Calculated properties

the reaction CF2C(O)CC(CF3)O* → CF3C(O)CC(CF)O* + F* on Rh(100) by rev-vdW-DF2 -> C-F bond length in the transition state (breaking bond) 1.91 Å, ν‡ (magnitude of the imaginary frequency, fixed slab) 232 cm^-1, net Bader charge of the adsorbate at the transition state -1.25 e, ZPE(TS) − ZPE(reactant state) -0.04 eV